Simulation summary

Formula, Symmetry, Case, Functional, Calculated band gap [eV]
Fe3TlTe3, P63/m, "+2.4% uniaxial strain along [0001], other dimensions held", DFT (LDA), 0.00